Calculated properties

HISS gives interstitial H in amorphous In2O3 (in cells of 150 atoms) (mean over sites) (remark: a learned potential made the glass; not checked against measurements; in r2SCAN it would probably ionise first at most sites; a larger cell would probably lower r2SCAN's barrier at most sites) an easiest single-hop barrier for hydrogen migration among the metal cations, charge state -1 of 0.89 eV.
HSE predicts that interstitial H in amorphous In-Ga-Zn oxide (In:Ga:Zn = 2:1:3) (mean over 3 sites with 1 In + 1 Zn around the site) (remark: a learned potential made the glass; not checked against measurements; in r2SCAN it would probably ionise first at some sites; a larger cell would probably lower r2SCAN's barrier at most sites) has a lowest single-hop barrier from metal-bound H to hydroxyl, charge state -1 of 0.95 eV.
r²SCAN gives amorphous tin zinc oxide (Sn:Zn = 1:2 in atomic ratio) with interstitial hydrogen (mean over sites) (remark: a learned potential made the glass; not checked against measurements) a smallest single-jump barrier for the proton to move to another O, charge +1 of 0.59 eV.
HSE06 (relaxed in HSE06) predicts that amorphous indium zinc oxide (In:Zn = 5:1 in atomic ratio) with interstitial chlorine (mean over sites) (remark: a learned potential made the glass; not checked against measurements; a lower hop is often missed; one hop doesn't show how mobile it is) has a lowest energy barrier for one Cl jump between sites at charge state -1 of 1.30 eV.
HSE predicts that oxygen vacancy in amorphous mixed Sn–Zn oxide, metal ratio Sn:Zn = 1:1 (mean over 3 sites with 2 Sn + 2 Zn around the O site) (remark: a learned potential made the glass; not checked against measurements) has a lowest single-step vacancy migration energy, charge state +2 of 0.59 eV.
DD-PBE0 gives hydrogen interstitial defect in amorphous Al-Sn-Zn oxide of metal composition Al:Sn:Zn = 1:2:4 (mean over sites) (remark: a learned potential made the glass; not checked against measurements; a larger cell would probably lower r2SCAN's barrier at some sites) a lowest single-hop barrier from metal-bound H to hydroxyl, charge state -1 of 0.98 eV.
HSE predicts that hydrogen interstitial defect in amorphous In-Ga-Zn oxide of metal composition In:Ga:Zn = 10:1:1 (mean over 11 sites with 2 In around the site) (remark: a learned potential made the glass; not checked against measurements; in r2SCAN it would probably ionise first at some sites) has an easiest single-hop barrier for hydrogen migration among the metal cations, charge state -1 of 0.92 eV.
r²SCAN predicts that amorphous indium gallium oxide (In:Ga = 2:1 in atomic ratio) with interstitial fluorine (mean over sites) (remark: a learned potential made the glass; not checked against measurements; a lower hop is often missed; one hop doesn't show how mobile it is) has a lowest energy barrier for one F jump between sites at charge state -1 of 0.96 eV.
HISS predicts that interstitial H in amorphous In-Si oxide (In:Si = 14:1) (mean over sites) (remark: a learned potential made the glass; not checked against measurements; in r2SCAN it would probably ionise first at some sites) has an easiest single-hop barrier for hydrogen migration among the metal cations, charge state -1 of 0.86 eV.
HSE predicts that an O vacancy in amorphous In-Ga-Sn oxide (In:Ga:Sn = 1:1:1) (mean over sites) (remark: a learned potential made the glass; not checked against measurements) has a lowest single-step vacancy migration energy, charge state +2 of 0.79 eV.
DD-PBE0 predicts that oxygen vacancy in 3:1:2 amorphous In-Al-Zn oxide (In:Al:Zn cation ratio) (mean over sites) (remark: a learned potential made the glass; not checked against measurements; in r2SCAN it would probably ionise first at most sites; a larger cell would probably lower r2SCAN's barrier at most sites) has a lowest single-step vacancy migration energy, charge state 0 of 1.61 eV.
HSE06 (relaxed in HSE06) gives oxygen vacancy in amorphous mixed Ga–Sn oxide, metal ratio Ga:Sn = 1:1 (mean over sites) (remark: a learned potential made the glass; not checked against measurements) a lowest single-step vacancy migration energy, charge state +2 of 0.70 eV.
HISS predicts that an intact O₂ molecule in the interstitial space of amorphous In–Ga–Zn oxide (In/Ga/Zn = 2/1/2) (mean over sites beside voids) (remark: a learned potential made the glass; not checked against measurements; it may sooner change its charge at most sites; a lower hop is often missed; one hop doesn't show how mobile it is; the sites that gave a value needn't be typical) has a minimum activation energy for a single O₂ diffusion jump in the 0 charge state of 1.35 eV.
HSE predicts that interstitial oxygen in amorphous InGaZnO₄ quenched at 3 K/ps (mean over sites) (remark: a learned potential made the glass; not checked against measurements; it may sooner change its charge at some sites; a lower hop is often missed) has a lowest single-hop barrier (charge -2, the spare oxide ion moves on) of 0.76 eV.
DD-PBE0 gives an interstitial N2 molecule in amorphous In-Ga-Zn oxide (In:Ga:Zn = 2:1:1) (mean over sites beside voids) (remark: a learned potential made the glass; not checked against measurements; a lower hop is often missed; one hop doesn't show how mobile it is) a minimum activation energy for a single N₂ diffusion jump in the 0 charge state of 1.80 eV.
HSE gives oxygen vacancy in amorphous mixed In–Ga oxide, metal ratio In:Ga = 1:5 (mean over 10 sites with 1 In + 2 Ga around the O site) (remark: a learned potential made the glass; not checked against measurements) a lowest single-step vacancy migration energy, charge state +2 of 0.69 eV.